First-principles data

| compound | space group | theory | range-separation parameter [Å⁻¹] |
|---|---|---|---|
| rhombohedral Ho<sub>2</sub>SnI<sub>2</sub> | R-3m, no. 166 | a fit to the RPA's screening (on r2SCAN's bands) | 1.14 |
| monoclinic Cs<sub>2</sub>GeSe<sub>3</sub> | C2/m, no. 12 | a fit to the RPA's screening (on r2SCAN's bands) | 1.14 |